DFT-r2SCAN gives the Cl$_{\mathrm{i}}$ defect in zirconium nitride (Fm$\bar{3}$m, cubic) (most stable site, Cl takes a site of N and pushes that atom out, Cl next to 4 N and 6 Zr, host N displaced off the lattice sites) a shortest chlorine-nitrogen distance of 2.34 Å, a shortest chlorine-zirconium distance of 2.41 Å and an off-center displacement of Cl from the vacancy at the nearest ideal N site of 0.37 Å.